Calculated properties

crystal & space group & case & theory & remark & result \\
\hline
Ta2N & P63/mmc & on the lattice of Mo2N & revTPSS & - & density of states within about 0.2 eV of the Fermi level 0.430 states/eV per atom \\
SnGe & P-3m1 & - & r2SCAN & - & density of states within about 0.2 eV of the Fermi level 0.188 states/eV per atom; mean Fermi velocity 4.432 10⁵ m/s; Drude plasma energy (mean over directions) 2.191 eV; Drude plasma energy (in the basal plane) 2.482 eV; Drude plasma energy (along c) 1.440 eV; resistivity times mean free path, ρλ (mean over directions) 57.46 10⁻¹⁶ Ω m² \\
Ba$_{2}$SrRuO$_{6}$ & I4/m & (001) in-plane biaxial strain of -0.5% & PBEsol & not the ground state & density of states within about 0.2 eV of the Fermi level 0.531 states/eV per atom; spin polarisation near the Fermi level 89.61 %; largest spin moment on one atom 1.049 μB; energy relative to the unstrained cell 0.394 meV/atom; mean in-plane stress, positive in tension -0.969 GPa \\
HfFe$_{4}$Pd & F-43m & - & WC & - & density of states within about 0.2 eV of the Fermi level 0.973 states/eV per atom; spin polarisation near the Fermi level -27.76 %; largest spin moment on one atom 2.070 μB \\
NbMo$_{5}$ & Cmmm & - & HSE06 & doubtful: the k-mesh, or the interpolation on it, may be too coarse & density of states within about 0.2 eV of the Fermi level 0.439 states/eV per atom \\
MnFe$_{2}$Ga$_{3}$ & Cmmm & - & MS1 & - & density of states within about 0.2 eV of the Fermi level 0.405 states/eV per atom; spin polarisation near the Fermi level -40.38 %; largest spin moment on one atom 3.035 μB \\
ScHfCu4 & P4/mmm & on the lattice of ScHfAu4 & AM05 & - & density of states within about 0.2 eV of the Fermi level 0.460 states/eV per atom \\
Co$_{2}$TaSi$_{3}$ & P-4m2 & - & r2SCAN & - & density of states within about 0.2 eV of the Fermi level 0.391 states/eV per atom \\